Simulation summary

Crystal, Symmetry, Functional, ΔE_mix vs. P213 PtAl and P213 CoAl [meV atom⁻¹], Isotropic Poisson ratio (VRH), Isotropic aggregate V_P [km s⁻¹], v_t (polycrystal) [km s⁻¹], Elastic-constant Debye temperature T_D [K]
CoPtAl2, P21, PBEsol, 25.14, 0.316, 5.387, 2.796, 394.0